{"formula": "amorphous InGaZnO4 with a low mass density of 5.53 g cm⁻³", "case": "O atom (bonded to 1 In, 1 Ga and 1 Zn; 3.62 Å from the defect) at an O vacancy holding two H (charge 0; as two H on metals; the missing O was bonded to 2 In, 1 Ga and 1 Zn; nearest metals Ga at 1.7 Å, Zn at 2.1 Å, In at 2.5 Å, In at 2.8 Å and Ga at 2.9 Å)", "xc": "LAK on r²SCAN geometries", "remark": "such values missed their lab check; a learned potential made the glass", "quadrupole coupling C_Q of ¹⁷O [MHz]": 5.64}